RPA@PBEsol run on tetragonal FeSnAl (space group I4mm) (remark: doubtful: it includes the strain energy of another functional's geometry) finished: formation energy per atom = 0.03 eV per atom
rVV10 run on triclinic C10H6S2 (space group P-1), under an applied pressure of 0.5 GPa finished: conduction-band effective mass = 1.40 mₑ
LAK run on tetragonal NbCu (space group P4/mmm) finished: formation energy per atom = 0.12 eV per atom
DFT (PBEsol) run on tetragonal HfTi4MoSi4 (space group P4/m), uniaxially strained by -2.4% along [110] finished: volume per atom = 14.9 Å³ per atom